{"formula": "PtCuBe2", "sg": "P4/mmm", "case": "interstitial H", "xc": "r2SCAN meta-GGA", "change in total magnetization of the cell upon insertion of one H atom [Bohr magnetons]": 0.00}
{"formula": "Co2GaAl", "sg": "Fm-3m", "case": "interstitial H", "xc": "r2SCAN meta-GGA", "change in total magnetization of the cell upon insertion of one H atom [Bohr magnetons]": 0.00}
{"formula": "TiZnGa2", "sg": "P4/mmm", "case": "interstitial H", "xc": "BEEF-vdW", "change in total magnetization of the cell upon insertion of one H atom [Bohr magnetons]": 0.00}
{"formula": "AlBe₃N₃", "sg": "#160", "case": "point defect Hᵢ", "xc": "r2SCAN meta-GGA", "change in total magnetization of the cell upon insertion of one H atom [Bohr magnetons]": 1}
{"formula": "Sb₂TbY", "sg": "#164", "case": "point defect Hᵢ", "xc": "r2SCAN+rVV10", "remark": "4f moments left out", "change in total magnetization of the cell upon insertion of one H atom [Bohr magnetons]": 0.00}
{"formula": "NiPt₃Si₄", "sg": "#31", "case": "point defect Hᵢ", "xc": "r2SCAN meta-GGA", "change in total magnetization of the cell upon insertion of one H atom [Bohr magnetons]": 0.00}
{"formula": "Au₄CaInZn", "sg": "#119", "case": "point defect Hᵢ", "xc": "MS2", "change in total magnetization of the cell upon insertion of one H atom [Bohr magnetons]": 0.00}